DFT results

isolated Kr⁰–Nb⁰ atom pair, lowest electronic state found, relative to the separated-atom limit by scalar-relativistic PBE0 (remark: not checked against measurements) -> interatomic potential energy U(r) at r = 0.7 Å 721.6 eV, interatomic potential energy U(r) at r = 0.8 Å 455.0 eV, interatomic potential energy U(r) at r = 0.9 Å 296.1 eV, interatomic potential energy U(r) at r = 1 Å 195.6 eV, interatomic potential energy U(r) at r = 1.1 Å 130.7 eV, interatomic potential energy U(r) at r = 1.2 Å 88.20 eV
InGaZnO4 (P2/m), (Si(Ga) + F(i)) complex, Ga and Zn ordered in rows, charge +1, spin 1/2, about C1 symmetry, nucleus: Ga with 4 O at 1.82 to 1.86 Å, 1.82 Å from the atom with the most spin by HSE06 hybrid DFT (remark: a lower, rearranged state exists; the isotropic part lacks core polarization) -> isotropic hyperfine parameter a(⁶⁹Ga) -79.0 MHz, axial hyperfine coupling constant b of ⁶⁹Ga (with A∥ = a + 2b) -0.74 MHz
amorphous AlN, reaction Al-N + H2 → Al-H + H-N of one molecule with one Al-N bond, at one 1.97 Å bond picked as typical, with the attacked Al bonded to 4 N, and the leaving N to 4 Al at angles of 89°, 107° and 112° to the bond by transition-state theory on r2SCAN+rVV10 (remark: not checked against measurements; a learned potential made the glass; other bonds change too; leaves out any barrier to the bond's final parting; no tunnelling or back reaction) -> decadic logarithm of the kinetic prefactor in s⁻¹ with the zero-point vibrational term at 25 °C 13.0, decadic logarithm of the kinetic prefactor in s⁻¹ with the zero-point vibrational term at 400 °C 12.7, decadic logarithm of the kinetic prefactor in s⁻¹ with the zero-point vibrational term at 900 °C 12.5
4H-SiC, (Cl(C) + V(C)) complex, most favourable atomic arrangement for each defect charge by DD-r2SCAN (remark: not checked against measurements) -> relaxation volume of the defect with charge +2, electron chemical potential at the VBM 8.0 Å3, relaxation volume in charge state +2 with the Fermi level at the conduction band minimum 9.0 Å3, ∂E^f/∂ε_biax, (001) plane, tensile ε > 0, q = +2, EF = VBM -262 meV/%, minimum ∂E_form/∂ε over orientations, uniaxial tension along [100] with lateral relaxation, charge state +2, Fermi level at Ev -226 meV/%, max. dE_f/dε over orientations (uniaxial stress ∥ [100], tensile ε > 0, q = +2, EF = E_VBM) 19 meV/%
a-InGaZnO (In:Ga:Zn = 1:2:1), O atom (bonded to 1 Ga and 3 Zn at 1.91 to 2.10 Å), quenched structure 2, no defects by LAK on r2SCAN geometries (remark: such values missed their lab check; a learned potential made the glass) -> ¹⁷O QCC (C_Q) -3.79 MHz
a free-standing (100) film of 6 cation layers cut from non-polar orthorhombic (Pbcn) ZrO2, indexed on a 5.0 × 5.6 × 5.2 Å cell, bare by r2SCAN+rVV10 (remark: not checked against measurements) -> polymorph energy of the bulk from which the slab was cut, measured from the monoclinic (P21/c) bulk 142.5 meV per cation
gas-phase reaction MoOCl2 → MoCl2 + O by r2SCAN+rVV10//PBE0-D3(BJ) (remark: not checked against measurements) -> ΔH_298K of reaction 662.4 kJ mol⁻¹
Ru solute at the Σ5(210)[001] STGB in fcc Rh, substitutional at a Rh site 3.6 Å from the GB plane, one solute per 0.81 nm² by r2SCAN meta-GGA (remark: this method missed its lab check) -> E_seg vs. substitutional solute in bulk Rh (E_seg < 0: segregation favored) 0.02 eV
CeO2 (Fm-3m), fluorite lattice, pulled along [110], free to deform laterally and in shear by r2SCAN meta-GGA (remark: past the first instability in r2SCAN) -> separation of the cerium–oxygen neighbours most extended by the load at 30% applied tensile strain 2.846 Å, separation of the cerium–oxygen neighbours most extended by the load at 32.5% applied tensile strain 2.891 Å, separation of the cerium–oxygen neighbours most extended by the load at 35% applied tensile strain 2.937 Å
an isolated pair of neutral Y and Pt atoms, lowest electronic state found, spin-unrestricted by scalar-relativistic MP2 (remark: unlike r2SCAN's) -> net number of unpaired electrons at 0.4 Å 1, net number of unpaired electrons at 0.8 Å 1
gas-phase formation of Zn(C2H5)(CH3O) and C2H6 from Zn(C2H5)2 and CH3OH by protonolysis by r2SCAN-D4//ωB97X-D3(BJ) -> 298 K reaction enthalpy -77.4 kJ mol⁻¹
gas-phase reaction V(NtBu)Me3 → V(NtBu)Me2 + Me by a collision-limit estimate on ωB97M(2)//PBE0-D3(BJ) (remark: not checked against measurements) -> log10 k∞ (s⁻¹), upper bound, 200 °C -11.5, log10 k∞ (s⁻¹), upper bound, 300 °C -6.3, log10 k∞ (s⁻¹), upper bound, 400 °C -2.6
H2O on θ-TaN(0001) with a full NH layer in place of the next N layer, undissociated, 1.12 molecules/nm² by rev-vdW-DF2 (remark: not checked against measurements; an idealized termination) -> ΔE_ads (negative means binding) -0.24 eV
B20 RhSi (P213) by r2SCAN + Boltzmann transport with electron-phonon scattering (remark: this method missed its lab check) -> ρph(295 K) 64.3 μΩ·cm, carrier mean free path of the electrons at 295 K, as the ρλ product over the electron-phonon resistivity 11.9 nm
gaseous Al2(C3H7S)6 (C3H7S has SMILES CC(C)[S-]), from the crystal with space group P-1, 1 formula unit per primitive cell, an ordered model of a disordered crystal by rev-vdW-DF2 -> dipole moment 0.00 D, Al-S bond length (avg.) 2.285 Å
D022 Al3Ta by r2SCAN meta-GGA -> unit cell dimension a 3.835 Å, lattice parameter c 8.504 Å [experiment: a = 3.84, c = 8.56 Å (DO22)]
GaN(0001), with OH on three in four of the top Ga atoms and H2O on the rest, after adsorbing 5.7 HF per nm², 1.05 nm² cell by RPBE//r2SCAN+rVV10 (remark: a rebuilt layer, which a real surface needn't reach; the polar slab has an unscreened field; the starting surface has a lower form) -> shift of the vacuum level from the unmodified surface, relative to the potential deep in the slab 0.49 eV
gas-phase reaction HfCl4 + cyclo[NHSiH2NHSiH2] → Hf(NHSiH2NHSiH2Cl)Cl3, second reactant: a molecular model of a silazane ring of two Si; surface modeled: silicon nitride by ωB97X-D3(BJ) (remark: the new group bends back onto the metal, which a surface may not allow) -> Hf···Cl distance for the cleaved bond in the product 5.40 Å, Mayer's bond order for the ruptured hafnium-chlorine bond in the reaction product 0.00, length of the new hafnium–nitrogen bond in the reaction product 2.04 Å, Mayer bond order (MBO) of the newly formed Hf–N bond in the product 1.05, length of the new silicon–chlorine bond in the reaction product 2.06 Å, Mayer bond order (MBO) of the newly formed Si–Cl bond in the product 1.15
Ru (P63/mmc), exchange of a solute Ti atom with a neighboring Ru vacancy, d = 2.64 Å, Δ(x, y, z) = (0.33, 0.67, 0.5) in fractional coordinates by LAK + a wind-force scattering model (remark: the same calculation in r2SCAN missed its lab check; its sign is often wrong in transition metals) -> electron-wind coefficient K = Z*_wind ρ for current along the jump (negative for a push along the electron flow) 92 μΩ·cm
splitting of the silicon model compound SiH2(OH)-Si(OH)3 at the Si-Si bond by HF in water, with 3 extra explicit water molecules and 1 M etchant, via an associative route by ωB97M-V/SMD//B3LYP-D4 (remark: this method missed its lab check) -> ΔE_elec of the product complex vs. separated reactants -187.4 kJ mol⁻¹
low-cristobalite SiO2(101) (NH2 coverage: 4.9 nm⁻²), band of the C-C stretch of CH3 bonded to C (mixed with the N-C stretch of CH3 bonded to N; 2 modes per cell) at the reacting site after the step N-H* + Hf(NEtMe)4 → N-Hf(NEtMe)3* + HNEtMe, cell area 1.6 nm² by r2SCAN+rVV10 (remark: one of several forms of this termination; the product may have lower forms) -> average length of the bonds undergoing the stretching vibration 1.521 Å, Cartesian IFC between the bonded atoms in the bond direction 18.4 eV/Å², contribution of the assigned motion to the band 27 %
one scandium atom on an unsupported, defect-free monolayer of GaS by r2SCAN+rVV10 (remark: this method missed its lab check; the highest hop lies on one face, not in the crossing) -> transition-state energy for penetration relative to the free atom -1.10 eV, energy of the penetration transition state referenced to bulk Sc 3.09 eV
gas-phase dissociative electron attachment e⁻ + Ni(vtms)(CO)2 → Ni(vtms)(CO)⁻ + CO, vtms: vinyltrimethylsilane by PBE0-D3(BJ)//ωB97X-D3(BJ) (remark: not checked against measurements; the double hybrid and the other functionals disagree) -> thermochemical threshold Eth(0 K) 0.90 eV
unsupported 8-cation-layer (101) slab cleaved from ferroelectric o-Hf0.5Zr0.5O2 (Pca21), polar axis along c, alternating Hf and Zr planes, 4 H2O adsorbed per 37 Å² surface cell on each side by r2SCAN+rVV10 (remark: not checked against measurements; it may have no barrier to the lower form; only metastable) -> polar displacement in the middle of the film as a fraction of the bulk value, along the bulk displacement direction 59 %, modulus of the in-plane polar displacement uIP (cations relative to anions, slab centre) 0.172 Å, polar displacement of cations relative to anions at the film center, toward the positive surface 0.063 Å